With r²SCAN ΔSCF on r²SCAN+rVV10 geometries, we obtain for an N atom (in C2H8NOSi; bonded to 2 C and Si) of the adsorbed product of the step O-SiH(NMe2)2* + H2O → O-SiH(NMe2)(OH)* + HNMe2 (earlier: SiH(NMe2)3 binds at O-H and loses NMe2 as HNMe2) on amorphous SiO₂ with 4.1 OH groups/nm² (surface coverage 0.69 nm⁻²) (remark: not checked against measurements; one small patch, and a learned potential made the glass; the surface is metastable, as it has a lower form; the product may have lower forms) a N 1s BE shift relative to N coordinated to 2 C and one Si in tris(dimethylamino)silane (TDMAS) vapor of 0.42 eV, an initial-state contribution to the N 1s core-level shift relative to N bonded to 2 C and Si in gas-phase SiH(NMe2)3 of 0.81 eV and a final-state (screening) part of the N 1s shift (relative to N bonded to 2 C and Si in gaseous SiH(NMe2)3) of -0.39 eV.

With r²SCAN ΔSCF, we obtain for a Zn atom (with a share of the trapped electrons; neighbours O at 1.95 Å; H at 1.67 Å; nearest metal In at 2.56 Å; 1.22 Å from the defect) at an O vacancy holding one H (charge -1; as H on metal; the missing O was bonded to 1 In and 2 Zn; nearest metals Zn at 1.2 Å, In at 1.9 Å, Zn at 2.1 Å, Ga at 3.1 Å and Zn at 3.7 Å) in low-density a-InGaZnO₄ (ρ = 5.53 g/cm³) (remark: not checked against measurements; a learned potential made the glass; metals trap two of the electrons, and in HSE06 such forms are almost never as stable as charge +1; includes a lasting rearrangement of the glass; without the cell's charged background, about 0.2 eV higher per unit of positive charge) a Zn 2p XPS binding energy shift vs. the mean over Zn atoms in the defect-free film of 0.66 eV.

Calculations on decohesion at a (111) layer of magnesium atoms substituting for silicon in silicon (Fd-3m) (1 Mg per 4 primitive in-plane unit cells (planar density 1.95 × 10¹⁴ cm⁻²), electrically neutral cell, cleaved between layers initially 2.36 Å apart, Mg on the relaxed fracture surface) with r2SCAN yield a q_Bader(Mg) of 1.42 e, a d_min(Mg-Si) of 2.632 Å and a vertical position of Mg with respect to the outermost host atom (positive outward) of 0.27 Å.

With HSE06 ΔSCF on r²SCAN+rVV10 geometries, we obtain for a Ga atom (in C4H10Ga; bonded to 2 C, and to 2 O of the surface) of the adsorbed product of the step O-H* + GaEt3 → O-GaEt2* + C2H6 on hydroxylated wurtzite ZnO(0001) (5.6 bridging OH/nm²) (surface coverage 0.92 nm⁻²) (remark: its lab check passed, but had no case like this; the slab has an unscreened polarization field; the slab's own field lowers the top's lines by roughly 0.2 eV against the substrate's; its calibration, in a metal, may not carry over; the product may have lower forms) a Ga 2p3/2 binding energy (referenced to the vacuum level of the adsorbate-free surface, calibrated to one measured line) of 1119.62 eV.

Calculations on the reaction Mo(CO)6 → Mo(CO)5* + CO* at a full inhibitor layer of 1,2,4-triazole (bound by triazole → C2H3N3*; 2.6 per nm²) on clean Mo(110) surface (1.54 nm² supercell) with optB88-vdW//r²SCAN+rVV10 (remark: not checked against measurements; other bonds change too; the inhibitors move aside, over an unknown barrier) yield an E(adsorbed products) − E(separated reactants) of -1.66 eV.

Calculations on a freestanding HfO₂ membrane with (101) faces and 8 cation layers, derived from the polar oIII polymorph (Pca2_1) (bulk P along [001], NH₃ surface density of 1 per 36 Å² on each of the two faces) with PBEsol on r²SCAN+rVV10 geometries (remark: not checked against measurements; includes the effect of the field from its faces' net charge; it may have no barrier to the lower form; only metastable) yield a surface excess energy per unit area relative to the parent crystal and gaseous NH₃ at 0 K, averaged over both sides of 1.232 J/m2, an E − E_ref (ref.: bulk monoclinic P21/c with isolated NH₃ at 0 K) of 409.8 meV per cation and an average adsorption energy E_ads per NH₃ molecule, referenced to the clean slab (negative if favourable) of -1.676 eV.

Calculations on interstitial H in V (Im-3m) (most stable site, H next to 4 V, H taken from H2 gas) with PBEsol on rescaled r²SCAN geometries (remark: run without spin, though r2SCAN would give the crystal moments) yield a solution energy E_sol excluding zero-point energy of -0.51 eV and a solution energy with zero-point vibrational energy (ZPVE) evaluated at the r2SCAN level of -0.39 eV.

Calculations on Ga-doped wurtzite Al₀.₇₅Sc₀.₂₅N with Ga on 33.3% of cation sites (single-domain, fully relaxed Al₂₀Ga₁₆Sc₁₂N₄₈ supercell, one special quasi-random structure) with r2SCAN (remark: the same calculation in r2SCAN+rVV10 missed its lab check) yield a piezoelectric strain constant d33 of 10.3 pm/V, a piezoelectric strain constant d31 of -4.0 pm/V, a piezoelectric strain constant d15 of -2.8 pm/V and an effective thin-film piezoelectric constant d33,f, clamped in plane, along c of 6.61 pm/V.

With PBEsol ΔSCF on r²SCAN+rVV10 geometries, we obtain for a surface Ru atom (bonded to H and 9 Ru; 1.2 Å below the adsorbate-free surface's top heavy atom) beside intact adsorbed SiHMe3 on O(2×2)/Ru(0001) surface with hcp-site O at 1/4 ML coverage (surface coverage 0.99 nm⁻²) (remark: its lab check passed, but had no case like this; at best metastable, as a reacted form is lower) an E_B(Ru 3d5/2) (E_F = 0, calibrated to one experimental line) of 279.67 eV and a Ru 3d5/2 relative binding energy (substrate line set to zero) of -0.33 eV.

With r²SCAN-D4/SMD//B3LYP-D4, we obtain for the aqueous cleavage of the Hf-O bond of Hf(OH)3-OZr(OH)3 (a cluster model of doped or mixed HfO2) by H3PO4 (explicit solvation by 3 further H2O, 1 mol dm⁻³ etchant, mechanism in which the metal first coordinates the new ligand) (remark: this method missed its lab check; includes the metal's uptake of water; the metal may hold too few waters; forms with a further bridge, which can be much lower, were left out) a free energy of intermediate 3 with respect to the isolated reactants at 25 °C (bond not yet cleaved, metal bearing a new group other than water) of -135.4 kJ/mol, a Gibbs energy of the fourth intermediate relative to the separated reactants (with the bond whole and a new group other than water on the metal, 25 °C) of -96.2 kJ/mol and a ΔG(separated reactants → product complex) at 25 °C of -62.9 kJ/mol.

Calculations on the reaction Ir(CH3C(O)CC(CH3)O)(acac)2* → Ir(acac)2* + CH3C(O)CC(CH3)O* on Ir(211) (acac: acetylacetonate) with harmonic transition-state theory on optB88-vdW//rev-vdW-DF2 (remark: the same calculation in rev-vdW-DF2 missed its lab check on barriers; the barrier may be too low, as DFT didn't follow the whole path) yield a 200 °C forward rate constant, log10(k/s⁻¹) of 9.0, a 300 °C forward rate constant, log10(k/s⁻¹) of 9.7, a 400 °C forward rate constant, log10(k/s⁻¹) of 10.2 and a log10 k_b (s⁻¹ per site, unit coverages) at 300 °C of -8.3.

With HSE06 on r²SCAN+rVV10 geometries, we obtain for orthorhombic antipolar ZrO₂ (space group No. 61, Pbca) containing lutetium on 6.25% and tantalum on 6.25% of its cation sites (stress-free, Zr₂₈Lu₂Ta₂O₆₄ SQS supercell, one configuration) (remark: not checked against measurements) a computed energy band gap (counting any defect levels) of 5.25 eV.

Calculations on the band of the symmetric N-H stretch of weakly hydrogen-bonded NH2 bonded to Hf and Si (one mode per cell) at the reacting site after the step N-HfCl3* + NH3 → N-HfCl2(NH2)* + HCl (earlier: HfCl4 binds at N-H and loses Cl as HCl) on (0001)-oriented β-Si₃N₄ with 6.0 NH₂ and 6.0 NH surface species per nm² (cell area 1.5 nm²) with rev-vdW-DF2 (remark: the product may have lower forms) yield an average bond length for the stretching mode of 1.022 Å.

With transition-state theory on r²SCAN+rVV10, we obtain for one H2 molecule in vitreous AlN (bottleneck geometry for a single cell: centre to nearest atom of the empty glass 1.72 Å, ring composition 4 Al and 4 N, shortest guest–glass separation H···N 1.65 Å) (remark: not checked against measurements; a learned potential made the glass; for the intact gas, which may also react with the glass; uncertain by an order of magnitude or more; a real film may be far more permeable) a decadic logarithm of the gas permeability coefficient in mol·m⁻¹·s⁻¹·Pa⁻¹ for that cell at infinite dilution and 25 °C of -65.3, a decadic logarithm of the gas permeability coefficient in mol·m⁻¹·s⁻¹·Pa⁻¹ for that cell at infinite dilution and 200 °C of -46.2 and a decadic logarithm of the gas permeability coefficient in mol·m⁻¹·s⁻¹·Pa⁻¹ for that cell at infinite dilution and 400 °C of -36.6.

Calculations on the band of the antisymmetric C-H stretch of CH3 bonded to Si (2 modes per cell) at the reacting site after the step SiH3CH3(g) → SiH2CH3* + H* (at two bonded surface atoms (bare Ge and bare Ge)) on otherwise H-saturated Ge(110) surface (cell area 1.4 nm²) with rev-vdW-DF2 (remark: the product may have lower forms) yield an intensity-weighted ⟨ν̃_harm⟩ of 3018 cm⁻¹.

With r2SCAN, we obtain for a Co interstitial in tantalum hemicarbide (P-3m1) (remark: not checked against measurements) an E_sol(Co) vs. bulk Co of 4.15 eV.

Calculations on B-doped wurtzite Al₀.₇₅Sc₀.₂₅N with B on 8.33% of cation sites ((0001) layer biaxially strained by +1%, one Al₃₂Sc₁₂B₄N₄₈ quasirandom cell, no configurational averaging) with LDA (remark: not checked against measurements) yield an open-circuit longitudinal sound velocity along the c axis of 8.90 km s⁻¹.

Calculations on the reaction cyclo[CH2CH2CHCHCH]* → CpH* + H* on Si/Ti-terminated C54-TiSi2(131) (axes a < b < c) with harmonic transition-state theory on RPBE//rev-vdW-DF2 yield a 200 °C forward rate constant, log10(k/s⁻¹) of 8.4, a 300 °C forward rate constant, log10(k/s⁻¹) of 9.2, a 400 °C forward rate constant, log10(k/s⁻¹) of 9.8 and a log10 k_b (s⁻¹ per site, unit coverages) at 300 °C of 10.1.

With PBEsol on r²SCAN+rVV10 geometries, we obtain for paired Mg_Zn substituents at the 180° DW on (21-30) in wz-ZnO (array of kinks spaced 2.5 cells apart on an IDB*, wall moves as the kinks move, defect of charge 0 with its members at (0.333, 0.667, 0) and (-0.333, 0.333, -0.5) of the non-polar parent cell, wall area 89 Å²/defect) (remark: not checked against measurements) a defect–wall interaction energy, with attraction counted as positive of 0.022 eV and an absolute value of the defect energy difference between the two domains of 0.000 eV.

Calculations on an O atom (bonded to H and C; donating an H bond to O) of intact adsorbed hexafluoroacetylacetone (enol) on amorphous Al2O3 with 7.2 OH per nm² (coverage 0.90 per nm²) with PBEsol ΔSCF on r²SCAN+rVV10 geometries (remark: its lab check passed, but had no case like this; one small patch, and a learned potential made the glass; the surface is metastable, as it has a lower form) yield an O 1s binding energy (referenced to the vacuum level of the adsorbate-free surface, calibrated to one measured line) of 538.76 eV and an O 1s relative binding energy (substrate line set to zero) of 2.72 eV.

Calculations on the formation of the RhCl⁺/O⁻ ion pair in electron collisions with free RhOCl molecules with B2GP-PLYP-D3(BJ)//ωB97X-D3(BJ) (remark: not checked against measurements) yield a thermochemical onset at 0 K of 11.72 eV.

With LAK ΔSCF on r²SCAN geometries, we obtain for a Ta atom (bonded to 1 O at 2.02 Å and 5 N at 2.14 to 2.34 Å; bonded to the added O; 4.3 Å into the electrode from the electrode's outer plane) at interstitial O (3.3 Å into the electrode from the electrode's outer plane) in a stack of TaN(001)/a-Al₂O₃/TaN(001) stack with 4.8 extra O atoms per nm² (remark: atoms' shifts narrowly missed their lab check; one small model of the interface; the stack has a lower, rebuilt form; includes a wider rearrangement of the stack) a Ta 4f binding energy relative to gas-phase TaF₅ (solid referenced to the Fermi level, gas to the vacuum level) of -11.71 eV and a Ta 4f core-level shift (CLS) referenced to the mean binding energy within the electrode in the absence of the defect of -0.07 eV.

Calculations on a Zn substitutional in copper with RPBE (remark: the same calculation in PBEsol missed its lab check) yield a one third of the trace of the isotropic elastic dipole tensor, Tr(P)/3 (positive if the defect expands the lattice) of 1.7 eV.

Calculations on the reaction Mo(PhEt)2 → C16H19Mo* + H* (by C-H scission, on the surface's metal atoms; Mo(PhEt)2 = bis(ethylbenzene)molybdenum) at a full inhibitor layer of 3-hexyne (bound by hexyne → C6H9* + ½ H2; 2.8 per nm²), less one molecule per cell, on bare TiN(100) surface (supercell area 1.78 nm², p_gas = 10 Pa) with transition-state theory on optB88-vdW//r²SCAN+rVV10 (remark: not checked against measurements; a spectator ligand has slipped on or left its metal; an unconfirmed saddle; with estimated vibrations) yield a log10 of the backward rate constant (s⁻¹) at 250 °C of 10.6.